First-principles data

PET-OMAD-S (machine-learned potential) run on Cu2HgSnSe2Te2 (space group P1, triclinic), P1 order with 50% unlike pairs finished: speed of sound (shear waves, polycrystal) = 1.492 km/s, elastic-constant Debye temperature TD = 167.4 K
r2SCAN run on ZrCrAl6 (space group P4/mmm) (remark: doubtful) finished: C44 = 96.84 GPa, atomic orbital magnetic moment (most magnetic element) = -0.004 Bohr magnetons, Poisson's ratio (Hill) = 0.167, aggregate compressional wave velocity VP = 7.582 km/s, speed of sound (shear waves, polycrystal) = 4.793 km/s, elastic-constant Debye temperature TD = 622.1 K
PET-OMAD-S (machine-learned potential) run on SrCa3Cu4 (space group P3m1) finished: lowest zone-centre optic mode frequency (negative when imaginary) = 23.56 cm-1
PBEsol run on Fe3Ni5 (space group R-3m, rhombohedral) (remark: without LO-TO splitting) finished: top zone-centre optical mode = 312 cm-1
LDA run on Ga7AlTeSe7 (space group P3m1, trigonal), at 4 GPa finished: theoretical minimum direct energy gap = 0.678 eV
optB86b-vdW run on LaSb (space group P4/mmm, tetragonal) finished: average DOS within approximately ±0.2 eV of the Fermi level = 0.806 states/eV per atom, ⟨vF⟩ = 3.314 10⁵ m/s
v2-sregTM run on TiRu4Ge3 (space group Pmmm, orthorhombic) finished: average DOS within approximately ±0.2 eV of the Fermi level = 0.201 states/eV per atom
GW (G0W0@PBEsol) run on Al2GeSe (space group I-42d), at 4 GPa finished: theoretical minimum direct energy gap = 1.902 eV
HSE06 run on Ag2CoSnS4 (space group I-4, tetragonal) finished: largest atomic spin magnetic moment = 2.575 Bohr magnetons
MACE-MPA-0 (machine-learned potential) run on Lu2ZnPtO6 (space group C2/m, monoclinic) finished: lowest zone-centre optic mode frequency (negative when imaginary) = -89.18 cm-1
r2SCAN run on HfPd4In3 (space group R-3m, rhombohedral) finished: reflectance R at λ = 589 nm = 50.62 %, n at 589 nm = 2.833, imaginary refractive index (589 nm) = 2.873, n at 193 nm = 1.707, imaginary refractive index (193 nm) = 2.190
SevenNet-0 (machine-learned potential) run on Mn2Mo (space group P6_3/mmc, hexagonal) finished: lowest zone-centre optic mode frequency (negative when imaginary) = 86.54 cm-1
MS2 run on W5Mo7 (space group P2/m, monoclinic), -2% biaxial strain in the (001) plane (remark: doubtful) finished: average DOS within approximately ±0.4 eV of the Fermi level = 0.529 states/eV per atom
HSEsol run on zeta-MnZn13 (remark: doubtful) finished: average volume per atom = 14.5 Å³ per atom
PET-OMat-S (machine-learned potential) run on Hf4FeCu3 (space group Pmmm), +2.4% biaxial strain in the (001) plane, other dimensions held finished: total energy per atom referenced to zero strain = 16.52 meV/atom, mean in-plane normal stress in the tension-positive convention = 6.321 GPa
HISS+SOC run on Cu2HgGeSeS2Te (space group Cm, monoclinic), on the lattice of Cu2HgSiSeS2Te finished: theoretical minimum direct energy gap = 1.066 eV